Crystal, Symmetry, System, Theory, Result, lab value
CaSnF6, R-3, -, r2SCAN+rVV10, shear modulus of elasticity 16 GPa; Young's modulus 37 GPa, -
Cu8Ti15SiO40, P1, -, HSE, mass per unit volume 4.71 g/cm^3; E_hull (compound itself excluded from the hull) 71 meV atom⁻¹, -
BaAg2MnV2O8, P-3, "neutral O vacancy, at the O-rich extreme", r2SCAN+U, formation energy 4.3 eV, -
Na2SnSe3, P21/c, -, GGA-PBEsol, fractional area of the dominant set of symmetry-equivalent faces on the Wulff polyhedron 38 %; flatness of the equilibrium crystal habit 1.25, -
Bi10Mo3O24, C2, -, r²SCAN, enthalpy of formation -1.6 eV per atom, -
Hf2N2S, P-3m1, -, HSE, calculated band-gap energy 1.8 eV, -
Co6Al19, C2/m, interstitial Cl, r²SCAN, M_tot(host cell + one Cl atom) − M_tot(host cell) 0.00 μ_B, -
Ba3Mn2O8, R-3m, -, r²SCAN, mass per unit volume 5.34 g/cm^3; E_hull (compound itself excluded from the hull) -62 meV atom⁻¹; cohesive energy 5.28 eV per atom, density 5.25 g/cm³
wolframite indium orthotantalate, -, (010) slab, the study of adsorption in HSE06+D4 (starting from r2SCAN's structures), E_ads of OH (HSE06+D4) 2.095 eV, -
Cu3AsTe4, I-42m, neutral Te vacancy, r2SCAN+rVV10, total magnetic moment change ΔM upon vacancy formation 0.00 μ_B, -
RuIr2, Immm, (110) slab, r²SCAN, E_surf 2.6 J m-2, -
ordered Hf0.875Zr0.125O2, P-1, (-311) slab, r²SCAN, E_surf 1.4 J m-2, -